Simulation summary

At the revPBE level, cubic ErAu in Pm-3m, no. 221 shows a formation energy of -0.88 eV per atom.
According to optB86b-vdW, rock-salt RbF in Fm-3m, no. 225 has a TO phonon at Γ of 159 cm⁻¹. When RbF (Fm-3m) is measured, the zone-centre TO phonon is 156 cm⁻¹ (infrared reflectivity oscillator fit).
At the HSE06+D3 level, chalcopyrite MnGeAs2 (remark: in its own antiferromagnetic order) shows a magnetic moment of 0.00 μB per atom.
At the rVV10 level, rock-salt CaO in Fm-3m shows an elastic constant C33 of 221 GPa, an elastic constant C44 of 76.4 GPa and an elastic constant C66 of 76.4 GPa. In the lab, CaO (Fm-3m) shows a C44 of 81 GPa (NaCl type, single crystal, 298 K, adiabatic).